Calculated properties

compound; space group; functional; remark; result; observed
rock-salt rubidium chloride; -; HSE06; -; "electronic dielectric constant 2.25; n 1.50; birefringence 0.000; reflectivity below the band gap 0.040; electronic polarizability αe 4.92 Å³ per formula unit"; electronic permittivity = 2.231 (at 589 nm, at sodium D line, not extrapolated to infinite wavelength), refractive index = 1.549 (at 300 nm)
La2TeF4; R-3m; r2SCAN; -; "electronic dielectric constant 4.65; ionic dielectric constant ε_ion 11.4; n 2.16; birefringence 0.135; reflectivity below the band gap 0.134; electronic polarizability αe 16.6 Å³ per formula unit"; -
yttrium oxyfluoride; Pnma; r2SCAN; -; "electronic dielectric constant 3.29; ionic dielectric constant ε_ion 9.88; n 1.81; birefringence 0.051; reflectivity below the band gap 0.084; electronic polarizability αe 4.05 Å³ per formula unit"; YOF (orthorhombic): refractive index = 1.76 (at 589 nm)
rutile VO2; P42/mnm; PBEsol+U; has imaginary modes; "electronic dielectric constant 11.3; n 3.36; birefringence 0.243; reflectivity below the band gap 0.293; electronic polarizability αe 5.43 Å³ per formula unit; highest polar longitudinal optical phonon frequency 769 cm-1"; "electronic permittivity = 9 (rutile, along c, 353 K, metallic phase, free-carrier contribution excluded, infrared lattice modes); VO2 (rutile, P42/mnm): refractive index = 1.332 (film, at 1500 nm, 338 K, metallic phase, CVD at 550 °C, 0.6 L/min O2, transmittance and reflectance fit)"
CrOCl; Pmmn; r²SCAN+U+rVV10 and HSE06; -; "electronic dielectric constant 4.04; ionic dielectric constant ε_ion 2.56; n 2.01; birefringence 0.289; reflectivity below the band gap 0.113; electronic polarizability αe 5.70 Å³ per formula unit"; -
Ba2InSbSe5; Cmc21; r²SCAN and r²SCAN+rVV10; has imaginary modes; "electronic dielectric constant 7.64; n 2.76; birefringence 0.365; reflectivity below the band gap 0.220; electronic polarizability αe 44.3 Å³ per formula unit; highest polar longitudinal optical phonon frequency 236 cm-1"; -
SnBa4Te5; I4; HSE06; -; "electronic dielectric constant 6.43; n 2.54; birefringence 0.065; reflectivity below the band gap 0.189; electronic polarizability αe 63.7 Å³ per formula unit"; -
Hf2Se3S; P-3m1; HSE06; -; "electronic dielectric constant 8.23; n 2.87; birefringence 0.806; reflectivity below the band gap 0.233; electronic polarizability αe 24.9 Å³ per formula unit"; -